First-principles data

With r2SCAN, of the electrons alone, we obtain for tetragonal TlInTe2 a linear birefringence of 0.190 and a refraction index of 3.350.
Experiment gives NbBr5 (phase not stated) a density of 4.44 g/cm³. Calculations on NbBr5 in P-1, triclinic with r2SCAN+rVV10 yield a theoretical density of 4.45 g/cm³, an energy relative to the most stable decomposition products of -106 meV per atom and an E_coh of 3.37 eV per atom.
With r²SCAN, we obtain for LiPdSn2 in Fm-3m, cubic a theoretical density of 7.65 g/cm³, an E_coh of 3.36 eV per atom and a total DOS at the Fermi energy of 0.435 per eV per atom.
Calculations on BaZn2Ge2 in I4/mmm, tetragonal with r²SCAN yield an integrated solar absorptance A_sol of an optically flat surface of 47 %, a LSPR quality factor −ε′/ε″ (λ = 532 nm) of 0.00, a R at 532 nm of 51 %, a daylight transmittance at a film thickness of 10 nm of 20 % and a variation of reflectance R with polarisation at 532 nm of 6 points.
Calculations on Rb2LiAlF6 in Fm-3m, cubic with r²SCAN (remark: without LO-TO splitting) yield a highest-frequency Γ mode without LO–TO splitting of 543 cm-1.
With mBJ, we obtain for CeCd2O2F4 in P-3m1, trigonal a calculated mBJ band gap indirectness (E_dir − E_g) of 0.07 eV.
Calculations on CuHS in P2/c, monoclinic with r2SCAN+D4 yield a total (electronic + ionic) dielectric constant of 8.
In experiments on MoO3 (Pnma), the refractive index is 2.3. With r2SCAN, of the electrons alone, we obtain for MoO3 in P31m, trigonal a refraction index of 2.182 and a linear birefringence of 0.261.
With r2SCAN+rVV10, we obtain for YIn2Te in P4/mmm, tetragonal a net magnetic moment μ of 0.0 μB per atom.
With r²SCAN, we obtain for YBiNb2O8 in C2, monoclinic a formation enthalpy of -2.9 eV per atom.
With at 0 K, r2SCAN+rVV10, we obtain for CdIn2Se4 in P-42m a largest clamped electro-optic coefficient of 4.73 pm/V, a highest clamped EO figure of merit n³r of 82.1 pm/V and a maximum clamped electro-optic figure of merit n³r/ε (ε along the field) of 7.99 pm/V.
With phonons alone in r2SCAN, at 300 K, we obtain for NiPdZn2 in P4/mmm, tetragonal a r2SCAN electron mean free path at 300 K of 27.6 nm.
Calculations on Ga4GeSiTe2 in I-4 with a fit to the RPA's screening (on r2SCAN's bands) yield a screening wavenumber of 1.16 Å⁻¹.
Calculations on SbOCl in P21/m, monoclinic (start: r²SCAN) with GW (G0W0@r2SCAN) yield a calculated E_gap of 4.0 eV.
With anisotropic Eliashberg theory in PBEsol, we obtain for Y3GaN in Pm-3m, cubic an anisotropic Eliashberg T_c of 0.0 K.
Calculations on V2ZnC in R-3m with GGA-PBEsol yield an electrical resistivity at 300 K of 36 uOhm cm.
Calculations on NaInS2 in Pna21 with r²SCAN yield a theoretical density of 3.11 g/cm³ and an E_coh of 3.42 eV per atom.
With r²SCAN, we obtain for As2Te2S in R-3m, rhombohedral (temperature: 600, doping: 20) a peak thermoelectric power factor (PF) for holes at 600 K with a constant relaxation time of 10 fs of 81.9 μW/(cm K²), a doping-optimized p-type power factor along the most favorable axis at 600 K for a 10 fs scattering time of 104.3 μW/(cm K²) and a p-type power factor anisotropy at 600 K (best-axis peak over worst-axis value at the same doping) of 2.6.
With r2SCAN+rVV10, we obtain for PbMg3Se4 in Pm-3m, cubic an average volume per atom of 23 Å³/atom.
With r²SCAN, we obtain for TiO(C2O4) in Imm2, orthorhombic an electronic contribution to the dielectric constant of 3.34.
With r2SCAN, harmonic, we obtain for NaCuSe in P4/nmm (element: Cu) a r2SCAN rms vibrational amplitude of Cu per Cartesian direction at 298 K of 0.189 Å.
Calculations on cubic perovskite CsPbF3 with HSE yield a calculated minimum direct band gap of 3.81 eV.
Calculations on ScTeBr in P21/m, monoclinic with r2SCAN+D4 yield a net magnetic moment μ of 0.0 μB per atom.
Calculations on Li4Zn5Si3 in P-6m2, hexagonal with r2SCAN+rVV10 yield an energy relative to the most stable decomposition products of 78 meV per atom and a total DOS at the Fermi energy of 0.19 per eV per atom.